Computed values

SiO2 (amorphous, OH surface density 4.1/nm²), etch step (*O)3SiF + CH2F2(g) → (*O)2SiF2 + *OCH2F (CH2F2 breaking the Si-O back bond), fourfold-coordinated Si, initially 1.58 Å from F and 1.60/1.61/1.63 Å from its O neighbors, 1.63 Å bond dissociates, 1.45 nm² simulation cell
functional: transition-state theory on rev-vdW-DF2//r2SCAN+rVV10
remark: r2SCAN+rVV10 missed its lab check on barriers; a lower path may exist; one patch of a glass that a learned potential made; one site of one small amorphous model; the reference surface relaxed to a lower form; the surface is metastable, as it has a lower form
log10 of the rate of crossing the barrier in s⁻¹ (from the gas at 1 Torr, per free site, 25 °C): -32.4
log10 of the rate of crossing the barrier in s⁻¹ (from the gas at 1 Torr, per free site, 250 °C): -17.6
log10 of the rate of crossing the barrier in s⁻¹ (from the gas at 1 Torr, per free site, 600 °C): -9.5
log10 of the rate constant of crossing the barrier in s⁻¹ (from the adsorbed state, 25 °C): -27.4
log10 of the rate constant of crossing the barrier in s⁻¹ (from the adsorbed state, 250 °C): -10.4
log10 of the rate constant of crossing the barrier in s⁻¹ (from the adsorbed state, 600 °C): -1.4

clean Si(001)-(2×1) surface, εxx = εyy = −1.5%, reaction PH3(g) → PH2* + H* (dissociative adsorption) at the two atoms of one dimer (bare Si and bare Si), A = 2.29 nm² per surface cell
functional: transition-state theory on r2SCAN+rVV10
remark: this method missed its lab check on barriers
log10 of the rate of crossing the barrier in s⁻¹ (from the gas at 1 Torr, per free site, 1000 °C): 4.5
log10 of the rate constant of crossing the barrier in s⁻¹ (from the adsorbed state, 400 °C): 7.6
log10 of the rate constant of crossing the barrier in s⁻¹ (from the adsorbed state, 600 °C): 8.7
log10 of the rate constant of crossing the barrier in s⁻¹ (from the adsorbed state, 800 °C): 9.5
log10 of the rate constant of crossing the barrier in s⁻¹ (from the adsorbed state, 1000 °C): 10.0

Si0.5Ge0.5(100) (2×1) reconstruction with one H on each atom of the dimers, etch step (*Ge)2(*SiH)Ge(OH) + H2O(g) → (*Ge)2Ge(OH)2 + *SiH2 (H2O breaking the Ge-Si dimer bond), surface area of 1.22 nm² per cell
functional: transition-state theory on rev-vdW-DF2//r2SCAN+rVV10
remark: r2SCAN+rVV10 missed its lab check on barriers; one random arrangement of the alloy
log10 of the rate of crossing the barrier in s⁻¹ (from the gas at 1 Torr, per free site, 25 °C): -13.0
log10 of the rate of crossing the barrier in s⁻¹ (from the gas at 1 Torr, per free site, 250 °C): -6.4
log10 of the rate of crossing the barrier in s⁻¹ (from the gas at 1 Torr, per free site, 600 °C): -2.8
log10 of the rate constant of crossing the barrier in s⁻¹ (from the adsorbed state, 25 °C): -9.7
log10 of the rate constant of crossing the barrier in s⁻¹ (from the adsorbed state, 250 °C): -0.3
log10 of the rate constant of crossing the barrier in s⁻¹ (from the adsorbed state, 600 °C): 4.6